Computed values

diamond cubic Si (Fd-3m), Ge on Si's site next to interstitial N, charge 0, spin 1/2, about Cs symmetry, nucleus: Si with 1 N at 1.77 Å and 4 Si at 2.33 to 2.66 Å, 2.66 Å from the atom with the most spin; HSE06 (remark: rough, as it's sensitive to the k-mesh; the isotropic part lacks core polarization); eigenvalue of A(²⁹Si) closest to zero -15.5 MHz; ²⁹Si A-tensor principal component of second-largest magnitude -17.5 MHz; ²⁹Si HF tensor principal value Aii (largest in magnitude) -21.7 MHz